Calculated properties

compound, space group, theory, DOS within ~0.2 eV of E_F [states/eV per atom]
TaWCr2P4, Amm2, rev-vdW-DF2, 0.446